Simulation summary

the reaction Si3H8* → SiH3SiHSiH3* + H* on Si-terminated TiSi(210) (axes b < c < a)
functional: harmonic transition-state theory on rev-vdW-DF2
remark: this method missed its lab check on barriers; it probably has a faster way to split
log10 of the backward rate constant in s⁻¹ (300 °C, per site at unit coverages): 7.7
log10 of the reaction probability per collision from the gas (300 °C): 0.0

non-crystalline In–Ga–Zn oxide with [In]:[Ga]:[Zn] = 2:2:1, O atom (bonded to 1 In, 1 Ga and 2 Zn; 3.49 Å from the defect) at interstitial H (charge +1; as a hydroxyl; nearest metals Zn at 2.3 Å, Zn at 2.5 Å, In at 2.7 Å, Ga at 2.9 Å and Ga at 3.0 Å)
functional: LAK on r2SCAN geometries
remark: such values missed their lab check; a learned potential made the glass; includes a lasting rearrangement of the glass
quadrupole coupling C_Q of ¹⁷O: -2.21 MHz

a-HfO$_{2}$ with OH coverage of 6.7 nm⁻², Si atom (in C3H7Cl2Si; bonded to C and 2 Cl, and to O of the surface) of reacted Si(nPr)Cl3 (split into C3H7Cl2Si (on O) and Cl (on Hf)), adsorbed at a surface density of 0.84 × 10¹⁴ per cm²
functional: PBEsol ΔSCF on r2SCAN+rVV10 geometries
remark: not checked against measurements; one small patch, and a learned potential made the glass; other products may be lower
core-level Si 2p3/2 binding-energy shift (relative to Si bonded to C and 3 Cl in gaseous Si(nPr)Cl3): -1.91 eV

InGaZnO$_{4}$ (amorphous, quench rate = 270 K/ps), 13 O atoms (those within 4 Å of the defect) at an O vacancy holding one H (charge -1; as H on metal; the missing O was bonded to 2 In and 1 Ga; nearest metals In at 1.8 Å, Ga at 2.1 Å, In at 2.4 Å, In at 3.5 Å and Ga at 3.5 Å)
functional: r2SCAN meta-GGA
remark: not checked against measurements; a learned potential made the glass; it may ionize in a larger cell; metals trap two of the electrons, and in HSE06 such forms are almost never as stable as charge +1; without the cell's charged background, about 0.2 eV higher per unit of positive charge
mean initial-state O 1s binding-energy shift (relative to the same atoms without the defect): -0.24 eV

polar orthorhombic (Pca21) Hf0.5Zr0.5O2 with La on 6.25% of the cation sites and compensating vacancies on 1.56% of the O sites, (111) film at -3% biaxial strain, one quasi-random Hf15Zr15La2O63 cell
functional: DFT-LDA
remark: not checked against measurements
mean static permittivity (at fixed strain): 26.7
static permittivity normal to the film (at fixed strain): 27.9
mean optical permittivity: 5.29
static permittivity along the long axis a (at fixed strain): 20.8
static permittivity along b (at fixed strain): 25.0
static permittivity along the polar axis c (at fixed strain): 34.4

ZrO$_{2}$:Ca (Pca2₁, 3.12% cation-site substitution, 1.56% of O sites vacant for charge balance), (111) thin film, -1% epitaxial strain, one Zr$_{31}$CaO$_{63}$ SQS supercell, lowest unconstrained path found for ferroelectric switching of 32 f.u.
functional: r2SCAN+rVV10
volume per cation site (at the transition state): 33.74 Å³
theoretical band gap (at the transition state): 4.3 eV

non-crystalline In–Ga–Zn oxide with [In]:[Ga]:[Zn] = 10:1:1, nearest metal to an H on metal at interstitial H (charge -1)
functional: LAK ΔSCF on r2SCAN geometries
remark: not checked against measurements; a learned potential made the glass; some sites include a lasting rearrangement of the glass; most sites probably have a lower form
scatter (1σ) of the core-level In 3d binding-energy shift (over 14 sites where that is In): 0.24 eV

Si_Ni substitutional defect at the Σ9 (221)[1$\bar{1}$0] symmetric tilt GB in NiAl (CsCl type), area per solute atom of 0.74 nm²
functional: DFT (PBEsol)
remark: not checked against measurements; the cut leaves faces that lie above the crystal's plain ones
Rice-Wang change in the work of separation per solute atom (negative if embrittling) (solute at its most stable site on either fracture surface): -1.07 eV

substitutional C on the Si site near the SiO$_{2}$/4H-SiC(1$\bar{1}$00) interface, distance to interface 1: 2.8 Å, within 4H-SiC, site coordination: 4 C
functional: HISS
remark: one site in one model; one charge is only metastable; the same calculation in HSE06 missed its lab check
transition level above valence band of 4H-SiC (0/-1): 3.83 eV

α-AlF$_{3}$ (01$\bar{1}$2) surface with one additional AlF$_{3}$ unit on it, reaction Al* + 3 F* + 2 Zn(C2H5)2(g) → AlF(C2H5)2(g) + 2 ZnF(C2H5)(g) at the added Al atom (originally bonded to 5 F), 1.92 nm² surface cell
functional: HSE06-D3(BJ)//r2SCAN+rVV10
remark: r2SCAN+rVV10 missed its lab check on which materials etch
overall reaction energy per atom removed: 4.50 eV

F⁻ production by DEA to gas-phase TiH$_{2}$F with TiH$_{2}$ as the neutral fragment
functional: B2GP-PLYP-D3(BJ)//ωB97X-D3(BJ)
remark: not checked against measurements
thermochemical threshold energy at 0 K: 2.96 eV

third transition state in the aqueous cleavage of the Sn-O bond of Sn(OH)3-OSn(OH)3 (a cluster model of SnO2) by F⁻, 1 further explicit water, etchant at 1 mol/L, a path on which the metal first binds the new group; at this point: Sn-O breaks
functional: B3LYP-D4/C-PCM
Sn-O distance (bond to the leaving group): 3.309 Å
magnitude of the imaginary frequency: 56 cm-1